Computed values

Formula & Symmetry & System & Theory & Remark & Result \\
\hline
ordered InSb$_{0.25}$As$_{0.75}$ & P$\bar{4}$3m & $\mathrm{Cd_{In}}$ center, x_Cd = 6.25% & DFT-PBEsol & - & lattice constant a 6.196 Å; mean distance from the doped site to its 4 nearest neighbours 2.664 Å; change in volume per atom -0.309 % \\
Li2Sr2CTe & Pmn21 & neutral Te interstitial, 24-atom cell, from the pure elements & DFT-r2SCAN & doubtful: it includes the strain energy of another functional's geometry & formation energy -0.64 eV \\
CaF$_2$ & I4/mmm & $\mathrm{O_{F}}$ center, biaxial ε$_∥$ = -2% on (001), 25% O & SCAN & - & net spin moment of the cell 1 μB; largest spin moment on one atom 0.728 μB \\
AgO$_4$I(110) surface & I$\bar{4}$2m & film thickness 14.7 Å & DFT-PBEsol & doubtful: it includes the strain energy of another functional's geometry & surface energy 0.07 J/m2 \\
PtPdS$_4$ & - & 2D slab & DFT-PBEsol & - & theoretical widest gap near the Fermi level 1.144 eV; theoretical gap between filled and empty levels 1.144 eV \\
Ba2SnO4 & Pbam & Ga substituting for Sn, 1 in 4 & optB88-vdW & doubtful: it includes the strain energy of another functional's geometry & substitution energy 1.05 eV \\
Y$_2$BiO$_2$(101) surface & I4/mmm & film thickness 11.1 Å & DFT-PBEsol & doubtful & density of states within about 0.2 eV of the Fermi level 0.097 states/eV per atom \\
EuB$_6$ & Pm$\bar{3}$m & - & r2SCAN+D4 & - & largest spin moment on one atom 6.731 μB \\
TiCrV2O8 & C2/m & - & SevenNet-0 (machine-learned potential) & - & shear modulus (Hill average) 36.47 GPa; Young's modulus (Hill average) 95.17 GPa; highest zone-centre vibration of the computed cell 814.2 cm⁻¹; Poisson's ratio (Hill average) 0.305; longitudinal speed of sound in a polycrystal 5.951 km/s; transverse speed of sound in a polycrystal 3.155 km/s \\
GeSi3 & P2/m & neutral Si vacancy (next to 2 Ge and 2 Si), 32-atom cell & DFT-PBEsol & doubtful & net spin moment of the cell 0.487 μB; largest spin moment on one atom 0.080 μB \\
Pb$_4$SnTe$_5$(11$\bar{2}$0) surface & R$\bar{3}$m & film thickness 9.1 Å & DFT-r2SCAN & - & mean distance to the nearest neighbour 3.037 Å; distance between the film's outermost nuclei 7.183 Å; shortest distance between two atoms 2.962 Å \\
4Hb-TaSe$_2$ & - & 2D slab, 3 monolayers & PBE+D3(BJ) & - & density of states within about 0.2 eV of the Fermi level 0.584 states/eV per atom \\
HfNbAlC & P-3m1 & - & PET-OMAD-S (machine-learned potential) & - & elastic constant C44 109.2 GPa \\
NaLaS$_2$(110) surface & I4$_1$/amd & film thickness 6.1 Å & DFT-PBE & - & ionization potential 4.06 eV \\
ZrTi4N5 & Immm & (001) surface, 22.9 Å film & DFT-PBE & - & theoretical band gap 0.00 eV \\
GeSiN2O & Cc & neutral Si-on-Ge antisite, 30-atom cell, from the pure elements & MACE-MPA-0+D3(BJ) (machine-learned potential) & - & formation energy -2.70 eV \\
TlI & - & 2D slab & DFT (LDA) & - & electron affinity 2.78 eV \\
In$_4$Ga$_3$As$_7$ & P1 & - & AM05 & - & theoretical gap between filled and empty levels 0.028 eV \\
ordered Sn$_{0.125}$Ge$_{0.25}$Si$_{0.625}$ & Amm2 & - & r2SCAN+rVV10 & doubtful: it includes the strain energy of another functional's geometry & energy of mixing from Ge3Si5 and Sn3Si5 in the Amm2 structure 13.35 meV/atom \\
Hf2ZrSnO8 & I-42m & - & DFT-r2SCAN & - & formation energy -3.34 eV/atom \\
ordered MgS$_{0.5}$Se$_{0.5}$ & R3m & $\mathrm{Cd_{Mg}}$ center (next to 3 S and 1 Se), 1/14 substitution & DFT-r2SCAN & - & theoretical widest gap near the Fermi level 3.199 eV; theoretical gap between filled and empty levels 3.199 eV \\
NbCd3 & Pm-3m & (111) surface, 4.9 Å film & BLYP & - & work function 3.38 eV \\
NbTiN$_2$(10$\bar{1}$0) surface & P$\bar{3}$m1 & film thickness 10.1 Å & AM05 & doubtful: it includes the strain energy of another functional's geometry & surface energy 2.09 J/m2 \\
Mg2CdHg2S5 & I-4m2 & - & DFT (LDA) & - & elastic constant C13 58.01 GPa; elastic constant C33 71.67 GPa; elastic constant C44 26.07 GPa; Poisson's ratio (Hill average) 0.377; longitudinal speed of sound in a polycrystal 4.137 km/s; transverse speed of sound in a polycrystal 1.838 km/s \\
ordered InSb$_{0.25}$P$_{0.75}$ & P$\bar{4}$3m & neutral $\mathrm{P_{Sb}}$ center, calculated in a cell of 32 atoms & B3LYP & - & theoretical widest gap near the Fermi level 1.016 eV; theoretical gap between filled and empty levels 1.016 eV \\
GeBi2Sb2S7 & P3m1 & - & r2SCAN+rVV10 & - & theoretical widest gap near the Fermi level 0.773 eV; theoretical gap between filled and empty levels 0.773 eV \\
TiNbRu4Al2 & R-3m & Sn substituting for Al, 1 in 8 & DFT (LDA) & doubtful & density of states within about 0.4 eV of the Fermi level 0.382 states/eV per atom \\
HfSnSi2O8 & Fmm2 & - & SevenNet-0 (machine-learned potential) & - & formation energy -2.55 eV/atom \\
PtPdGe$_2$ & Pmc2$_1$ & - & PET-OMat-S (machine-learned potential) & - & volume 16.7 Å³/atom \\
ordered In$_{0.25}$Ga$_{0.25}$Al$_{0.5}$Sb(010) surface & Cm & film thickness 8.8 Å & DFT-r2SCAN & - & surface energy 0.55 J/m2 \\
ordered InTe$_{0.5}$Se$_{0.5}$ & P6$_3$mc & $\mathrm{Sn_{In}}$ center (next to 1 In and 3 Te), 1/16 substitution & MACE-MPA-0+D3(BJ) (machine-learned potential) & - & substitution energy 0.23 eV \\
InGa2AsSb2 & P3m1 & Sn substituting for Sb (next to 1 Ga and 3 In), 1 in 8 & PET-OMat-S (machine-learned potential) & - & substitution energy 0.55 eV \\